Calculated properties

According to r2SCAN, a three-N-backbonded Ga dangling bond plus OH near the interface between SiO2 and the polar faces of GaN (0.7 Å into the GaN from interface 1, the Ga face, (0001), of GaN against SiO2) (remark: one site in one model; the site was built around H, so may be tight; a lower structure may be missing; its depth differs with its charge; not checked against measurements) has a binding energy (positive if bound) relative to a free OH radical (charge +1 before and after) of 1.58 eV.

According to HISS, •Ge(Ge)_3 with added OH near the interface between HfO2 and Ge(001) (0.6 Å into the Ge from interface 2, the lower (001) face of Ge against HfO2) (remark: one site in one model; the site was built around H, so may be tight; a lower structure may be missing; the passivant also bonds to other atoms; a nearby site is lower; a lower state of another sort isn't counted; its depth differs with its charge; not checked against measurements) has a binding energy (positive if bound) relative to a free OH radical (charge 0 before and after) of 4.33 eV, a binding energy (positive if bound) relative to a free OH radical (Fermi level at the VBM of Ge) of 4.33 eV, a binding energy (positive if bound) relative to a free OH radical (Fermi level at mid-gap of Ge) of 4.12 eV and a binding energy (positive if bound) relative to a free OH radical (Fermi level at the CBM of Ge) of 3.65 eV.

According to r2SCAN, an N vacancy with added OH near the interface of Al2O3 on GaN(0001) (1.5 Å into the GaN from interface 1, the Ga face, (0001), of GaN against Al2O3) (remark: one site in one model; the passivant doesn't stay bonded at the defect; not checked against measurements) has a binding energy (positive if bound) relative to a free OH radical (charge 0 before and after) of 4.91 eV.